Calculated properties

Crystal	Symmetry	Case	Functional	Remark	Result
dried amorphous SiO2, with strained, exposed Si and 1.4 free OH per nm²	-	C atom (bonded to 3 H and C) of intact adsorbed EtOH, coverage 0.69 per nm²	r²SCAN+rVV10	one small patch, and a learned potential made the glass; the surface is metastable, as it has a lower form	bond length C-H 1.09 Å; bond length C-C 1.50 Å; height above the adsorbate-free surface's top heavy atom 0.0 Å
gas-phase dissociation GeH2(NMe2)⁺ → GeH(NMe2)⁺ + H	-	-	ωB97M-V//ωB97X-D3(BJ)	not checked against measurements	dissociation energy at 0 K 3.52 eV
gas-phase reaction SiH3I → SiH2I + H	-	-	RPBE//PBE0-D3(BJ)	not checked against measurements	reaction enthalpy at 298 K 341.7 kJ/mol
amorphous Al2O3 with 7.2 OH/nm²	-	WF6 adsorbed on a full inhibitor layer of acetic acid (bound by AcOH + OH* → C2H3O2* + H2O; 5.4 per nm²), less one molecule per cell,, lateral cell area 1.11 nm², under 10 Pa of gas	transition-state theory on optB88-vdW//r²SCAN+rVV10	not checked against measurements; one patch of a glass that a learned potential made; the reference layer relaxed to a lower form; the slab has a lower form; with estimated vibrations	log10 of the equilibrium fractional coverage by the intact molecule, ignoring reactions (400 °C) -7.5
the aqueous oxidation of the Si-Si bond of Si(OSiH3)(SiH3)(OH)-SiH3 (a cluster model of silicon with oxygen) by peracetic acid	-	3 further explicit waters, etchant at 1 mol/L, multistep oxidation	LC-ωPBE-D3(BJ)/SMD//B3LYP-D4	this method missed its lab check; the change with temperature is unreliable	log10 of the Eyring rate per bond in s⁻¹ (80 °C, 1 mol/L of etchant) -3.0
monoclinic ZrO2	P21/c	C(i), most favourable atomic arrangement for each defect charge	DD-r²SCAN	not checked against measurements	relaxation volume (charge +2, Fermi level at the valence band top) 4.2 Å³; relaxation volume (charge +2, Fermi level at the conduction band bottom) 4.8 Å³; slope of the formation energy with tensile biaxial strain in the (001) plane (charge +2, Fermi level at the valence band top) -110 meV/%; slope of the formation energy with tensile strain under uniaxial stress along [100] (charge +2, Fermi level at the valence band top) 16 meV/%
low-density non-crystalline InGaZnO4 (mass density 4.75 g/cm³)	-	O atom (neighbours Ga at 1.82 Å (which has 4 O), Zn at 1.95 Å (4 O), In at 2.08 Å (5 O)), defect-free, melt-quenched sample 4	r²SCAN ΔSCF	not checked against measurements; a learned potential made the glass	core-level O 1s binding-energy shift (relative to its element's mean in the defect-free film) 0.16 eV
cleavage of fluorine from surface-bound SiClF2, with SiClF and F both staying adsorbed, on Mo5Si3(110) terminated by silicon	-	-	r²SCAN+rVV10//rev-vdW-DF2	the same calculation in rev-vdW-DF2 missed its lab check	activation barrier from the adsorbed reactant 0.61 eV
c-Si	-	Ge(Si), most favourable atomic arrangement for each defect charge	HSE06 hybrid DFT	-	change in formation energy at a hydrostatic volume change of -1.5% (charge 0) 22 meV; change in formation energy at a hydrostatic volume change of +1.5% (charge 0) -22 meV; change in formation energy at -2% biaxial strain in the (001) plane (charge 0) 37 meV; change in formation energy at +2% biaxial strain in the (001) plane (charge 0) -36 meV; change in formation energy at -1% strain under uniaxial stress along [110] (charge 0) 9 meV; change in formation energy at +1% strain under uniaxial stress along [110] (charge 0) -8 meV
Si2Cl6 over hydroxylated h-La2O3(0001) (hexagonal, 10.0 OH per nm²)	-	non-dissociative adsorption, θ = 0.83 nm⁻²	r²SCAN+rVV10	not checked against measurements; one of several forms of this termination; the surface is metastable, as it has a lower form; at best metastable, as a reacted form is lower in r2SCAN+rVV10; a bond of the surface opens	adsorption energy (negative if bound) -2.65 eV
amorphous In-Ga oxide (In:Ga = 1:2)	-	O atom (bonded to 1 In and 3 Ga; 2.71 Å from the defect) at an O vacancy holding one H (charge +1; as H on metal; the missing O was bonded to 1 In and 3 Ga; nearest metals Ga at 2.1 Å, Ga at 2.1 Å, In at 2.2 Å, Ga at 2.4 Å and Ga at 3.2 Å)	r2SCAN meta-GGA	such values missed their lab check; a learned potential made the glass; the sign means little, as η is near 1	quadrupole coupling C_Q of ¹⁷O 1.95 MHz; field-gradient asymmetry η 0.98
unsupported 6-cation-layer (010) slab cleaved from ferroelectric o-Hf0.5Zr0.5O2 (Pca21)	-	polar axis: c, ordering: alternate Hf and Zr planes, adsorbate loading per face: 2 NH3 per 27 Å²	r²SCAN+rVV10	not checked against measurements; sensitive to the arrangement of H; the k-mesh can miss a band edge	ionisation energy (mean of both faces) 4.57 eV
Si2ON2	Cmc21	interstitial Ti	G₀W₀@r²SCAN + r²SCAN relaxation energies	a lower state may be missing; less sure for a partly filled d or f shell; a charge may not be stable; an unsure finite-size correction; the carriers may be the host's own; the host's gap may be too narrow; the guest may have taken a host atom's site; not converged with the cell's size; not checked against measurements	transition level above valence band (-2/-3) 7.12 eV
gaseous V(OiPr)	-	name: isopropoxovanadium	r²SCAN-D4//ωB97X-D3(BJ)	the triplet is spin-contaminated, so the true gap may differ much	electronic energy of the triplet relative to the quintet 0.72 eV
TaN	P-6m2	WC-type structure, under a constant hydrostatic tension of 2 GPa, in shear on (0001) along [1-100], other stresses relaxed, stress and strain counted from the hydrostatic state	GGA-PBEsol	-	true shear stress (at 1.4% shear strain) 3.49 GPa; true shear stress (at 3.5% shear strain) 8.66 GPa; true shear stress (at 7% shear strain) 16.8 GPa; true shear stress (at 10.5% shear strain) 23.7 GPa; true shear stress (at 12.2% shear strain) 26.1 GPa; true shear stress (at 14% shear strain) 27.6 GPa
In2O3 (amorphous)	-	O atom (bonded to 4 In; 3.28 Å from the defect) at interstitial H (charge -1; as a hydroxyl; nearest metals In at 2.6 Å, In at 2.7 Å, In at 2.7 Å, In at 2.8 Å and In at 2.9 Å)	r2SCAN meta-GGA	not checked against measurements; a learned potential made the glass; it may ionize in a larger cell; metals trap two of the electrons, and in HSE06 such forms are almost never as stable as charge +1; without the cell's charged background, about 0.2 eV higher per unit of positive charge; with the core hole its sign may differ	initial-state O 1s binding-energy shift (relative to its element's mean in the defect-free film) 0.04 eV; initial-state O 1s binding-energy shift (relative to the same atom without the defect) 0.22 eV
gaseous Mg(OiPr)	-	name: isopropoxomagnesium	ωB97M-V//ωB97X-D3(BJ)	not checked against measurements	adiabatic ionization energy (the cation is rearranged) 7.02 eV
wurtzite GaN with 41.7% Gd on the cation sublattice	-	0 GPa, Ga28Gd20N48 quasirandom supercell, single configuration	r²SCAN+rVV10	-	effective coordination number of Ga 3.9; mean bond length of Ga 1.982 Å; effective coordination number of Gd 4.0; mean bond length of Gd 2.265 Å; effective coordination number of N 3.5; mean bond length of N 2.050 Å
the aqueous oxidation of the Si-Ge bond of Si(OSiH3)(GeH3)2-GeH3 (a cluster model of SiGe under its native oxide) by peracetic acid	-	3 further explicit waters, etchant at 1 mol/L, one-step oxidation	B3LYP-D4/C-PCM	this method missed its lab check; ωB97M-V's barriers for Ge and SiGe are far above those from measured etch rates	Gibbs energy rise at 25 °C (between the two points that set ωB97M-V's barrier) 88.6 kJ/mol
bare Ru(0001) slab	-	reaction AlEt3 → AlC4H9* + C2H5* + H* (in which further bonds part too; AlEt3 = triethylaluminium), slab cell with a surface area of 1.01 nm²	RPBE//r²SCAN+rVV10	not checked against measurements	reaction energy (from the separated reactants to the adsorbed products) -0.82 eV
initially bare TiN(100), then modified (added O: 2.8 per nm²)	-	recoil ejection of TiO from the surface, kick along the outward normal to the group TiO as a whole, which has 5 Ti-N bonds to the surface and whose Ti lies 1.65 Å below the highest atom, 0.71 nm² cell at 0 K, one trajectory after a recoil of 7.482 eV	r²SCAN molecular dynamics	-	greatest force pulling the TiO back 4.49 eV/Å; rise of the TiO at the greatest force 0.940 Å; angle of its flight from the normal (as the TiO comes clear) 0 degrees; kinetic energy of its lateral motion (as the TiO comes clear) 0.00 eV; kinetic energy of its rotation and vibration (as the TiO comes clear) 0.00 eV; kinetic energy of the slab (as the TiO comes clear) 0.32 eV
bare amorphous HfO2	-	reaction BuSH → SBu* + H* (by S-H scission; BuSH = butanethiol), 1.19 nm² cell, gas at 10 Pa	transition-state theory on r²SCAN+rVV10	this method missed its lab check on sticking probabilities; no saddle was found; one patch of a glass that a learned potential made	log10 of the forward rate per site in s⁻¹, ignoring the reverse reaction (250 °C) 4.4
interstitial O in amorphous In-Zn oxide (In:Zn = 1:1)	-	at a site where it rests at charge 0 as a peroxide ion, with O bonded to Zn at 1.99 Å, Zn at 2.16 Å, In at 2.21 Å, and O bonded to Zn at 2.12 Å, Zn at 2.19 Å, In at 2.30 Å, Fermi level at the conduction band minimum, against ½O2	DD-PBE0	a learned potential made the glass; not checked against measurements, and a related check on crystals missed; a single hole may be bound too weakly; one site in one model	formation energy (charge -1) 0.39 eV
Al2Sc	Fd-3m	interstitial N	r²SCAN + defect scattering theory	not checked against measurements	residual resistivity in the dilute limit 24.7 μΩ cm per at.%